First-principles data

When CsClF6 [R-3m] is calculated with SG4 (remark: doubtful), the harmonic mean of the directional hole effective masses is 6.675 m₀.
We ran rVV10 on a two-dimensional crystal of Sb6SSe3Te5 [Cm] (1 layer) (remark: doubtful) and found that its electron affinity (EA) is 4.69 eV.
When Ta4Ru5Zn [P4/mmm] is calculated with PET-OMat-S (machine-learned potential), the second-order elastic constant C44 is 79.72 GPa, the Poisson's ratio from the Hill-averaged bulk and shear moduli is 0.369, the isotropic aggregate VP is 4.698 km/s, the shear sound speed (polycrystalline) is 2.138 km/s and the ΘD (elastic) is 287.4 K.
We ran rVV10 on Ga substituting for Zn in Cu2ZnSnO4 [Pmm2] (1 in 4) (remark: doubtful: the cells may be in different spin or electronic states, so their differences needn't come from the stated change) and found that its near-Fermi-level density of states (DOS, window half-width ≈ 0.4 eV) is 0.266 states/eV per atom and its net magnetic moment of the simulation cell (spin only) is 0.000 μB.